gallium nitride (GaN), O(N)-V(Ga) complex, total spin moment of 1 μB in the -1 charge state and 0 μB in the -2 charge state
functional: HSE
remark: such values missed their lab check
full width at half maximum of the emission band at 0 K for electron capture at charge -1: 0.43 eV
full width at half maximum of the emission band at 0 K for hole capture at charge -2: 0.35 eV

4H-silicon carbide, As(Si)-V(Si) complex, hk configuration on the Si sublattice, M = 2 μB (q = +1) and 3 μB (q = 0), metastable geometry in the +1 charge state
functional: HSE
remark: the same atoms are lower as another defect; may be a broken-symmetry spin state; the spin is unsure; such values missed their lab check
full width at half maximum of the emission band at 0 K for electron capture at charge +1: 0.31 eV
full width at half maximum of the emission band at 0 K for hole capture at charge 0: 0.32 eV

silicon (Si), Bi(Si)-N(i) complex, total spin moment of 0 μB in the +2 charge state and 1 μB in the +1 charge state
functional: DD-r²SCAN
remark: such values missed their lab check
full width at half maximum of the emission band at 0 K for electron capture at charge +2: 0.07 eV

monoclinic HfO2 (space group P21/c), C on O's site next to Sn on Hf's site, on the O site with 3 Hf neighbours at a mean 2.08 Å, net spin 0 μB at charge +2 and 1 μB at charge +1, in a metastable form at charge +2
functional: r²SCAN
remark: a lower electronic state was found; one charge is never the lowest (negative U); such values missed their lab check
full width at half maximum of the emission band at 0 K for electron capture at charge +2: 0.56 eV